Crystal & Symmetry & Case & Method & Remark & Result \\
\hline
face-centered cubic zirconium & - & - & hybrid DFT (HSE06) & - & N(E) within ~0.2 eV of EF 1.175 states/eV per atom; mean magnitude of the group velocity on the Fermi surface 5.517 10⁵ m/s \\
CuAu4Sr2Si3 & P-4m2 & Ag atom occupying an Au lattice site (site 2 of 3), 1 in 12 & DFT (r2SCAN) & - & cell parameter a 4.433 Å; lattice parameter c 10.12 Å; average distance from the impurity site to the 4 nearest atoms 2.645 Å; atomic volume change ΔΩ/Ω0 0.141 % \\
chromium phosphide & C2/c & - & PBEsol+DMFT & - & highest long-lived on-site d-electron moment in the paramagnetic (PM) phase 0.346 μB; largest unscreened (instantaneous) d-shell local moment 1.924 μB; QP mass enhancement 1.354 \\
Sn2HgBi2 & P-1 & - & DFT-PBEsol & - & N(E) within ~0.2 eV of EF 0.480 states/eV per atom \\
TiTl2LiCl6 & R-3 & - & vdW-DF2 & - & N(E) within ~0.4 eV of EF 0.403 states/eV per atom; spin polarization near EF 99.40 %; highest spin moment of any atom 0.954 μB \\
Hf2TlC & P63/mmc & N substituting for C, 1 in 8 & hybrid DFT (HSE06) & doubtful: it includes the strain energy of another functional's geometry & energy of substitution -1.38 eV \\
InZr3C & C2/m & neutral vacant Zr site (15-fold site), 30-atom cell, from the pure elements & PET-OMAD-S (machine-learned potential) & - & formation energy 4.09 eV \\
IrZn7Cr & Imm2 & - & MGGAC & - & magnetic moment 0.40 μ_B/atom \\